First-principles data

MgGeTe2 (space group P4/mmm) | DFT-r2SCAN | stiffness matrix element C44 27.72 GPa | Poisson's ratio (Hill) 0.219 | vL (polycrystal) 4.335 km/s | vt (polycrystal) 2.599 km/s | Debye temperature from elastic constants 287.4 K
Fe7Cr6 (space group R-3m), +2% biaxial strain in the (0001) plane | DFT-r2SCAN | net magnetization 1.73 μB/atom